Computed values

HSE06 run on Hf5N5Ti (C2/m), (100) slab, 14.1 Å thick layer finished: workfunction = 3.24 eV
r2SCAN+SOC run on AlPt5 (C2/m), (100) slab, 22.9 Å thick layer finished: workfunction = 5.35 eV
N12 run on Rh8Ti (I4/mmm), (110) slab, 11.4 Å thick layer finished: workfunction = 4.56 eV
HISS run on RhSn4 (I41/acd), (001) surface, 5.8 Å film finished: workfunction = 4.37 eV
r²SCAN run on Fe3RhCo2 (P4/mmm), (110) surface, 4.0 Å film finished: workfunction = 4.72 eV
PBEsol run on AlSi2Zr2, (100)-oriented film, ≈8-Å-thick layer with the outermost Al substituted by Sn, indices in the ordered crystal's lattice basis finished: workfunction = 4.26 eV
N12 run on Ni5Pd (P-6m2), (11-20) slab, 5.1 Å thick layer finished: workfunction = 4.31 eV
LDA run on AsNpS (P4/nmm), (100) slab, 9.5 Å thick layer finished: workfunction = 4.00 eV
r2SCAN+SOC run on Al4Ca2CuPd (Amm2), (010) slab, 10.4 Å thick layer finished: workfunction = 3.78 eV
HSE06 run on Y3Sn7 (Cmmm), (100) surface, 4.4 Å film (remark: doubtful) finished: workfunction = 3.88 eV
HSE06 run on RuV8 (I4/mmm), (110) slab, 6.3 Å thick layer finished: workfunction = 4.97 eV
HSE06 run on hexagonal Si2Y, (10-11) slab, 7.8 Å thick layer (remark: doubtful) finished: workfunction = 4.04 eV; vs lab value: Si2Y (phase not stated): work function 3 eV
LDA run on CuSn2, (001) film, about 12 Å thick, with Al for the outermost Sn finished: workfunction = 4.07 eV
r²SCAN run on Ru4TaTi3 (P4/mmm), (110) slab, 10.9 Å thick layer finished: workfunction = 4.60 eV
PBEsol run on AgBrCl, two-dimensional crystal finished: workfunction = 6.39 eV
PBEsol run on Heusler InMnNi2, (110) slab, 4.2 Å thick layer finished: workfunction = 4.48 eV
r2SCAN+D3(BJ) run on AuBaIn3 (I4mm), (100) slab, 7.1 Å thick layer finished: workfunction = 3.60 eV
HSE06 run on HgPt, (110)-oriented film, approx. thickness 8 Å, Ag instead of the outermost Hg finished: workfunction = 4.96 eV
PBEsol run on CaGaPdSr (Amm2), (110) slab, 10.7 Å thick layer finished: workfunction = 3.10 eV
HSE06 run on GaYZn2 (P6_3/mmc), (10-10) slab, 7.4 Å thick layer finished: workfunction = 2.90 eV
TASK run on RhIn4 (P4/mmm), (001) surface, 6.0 Å film finished: workfunction = 3.93 eV
HISS run on Ca2AgIn (Fm-3m), (110) surface, 5.3 Å film finished: workfunction = 3.08 eV
r²SCAN run on Y2Au2Bi (P4/mbm), (101) surface, 10.3 Å film finished: workfunction = 3.29 eV
LDA run on Sc2SbS (R-3m), (10-10) surface, 9.9 Å film finished: workfunction = 4.13 eV
HSE06 run on Co3AuSn2 (P-3m1), (10-10) surface, 11.2 Å film (remark: doubtful) finished: workfunction = 4.38 eV
MS1 run on CrIrNi, (010)-oriented film, ≈8-Å-thick layer with the outermost Cr substituted by W, indices in the ordered crystal's lattice basis finished: workfunction = 5.29 eV
v2-sregTM run on CaCo2PSi (I4mm), (100) slab, 7.6 Å thick layer finished: workfunction = 4.19 eV
LDA+SOC run on UCoAs2 (P4/nmm), (100) surface, 3.9 Å film (remark: doubtful) finished: workfunction = 4.90 eV
HSEsol run on Rh3Si (I4/mcm), (101) slab, 4.3 Å thick layer finished: workfunction = 4.97 eV
HSE06 run on AlCaZn3 (I4mm), (100) slab, 8.3 Å thick layer finished: workfunction = 3.77 eV
HSE06 run on InPtRhSc, (100)-oriented film, approx. thickness 11 Å, Ga instead of the outermost In (remark: doubtful) finished: workfunction = 3.92 eV
r²SCAN run on CaY3, (0001)-oriented film, ~11 Å slab cut parallel to the {0001} planes of the hexagonal parent structure finished: workfunction = 3.25 eV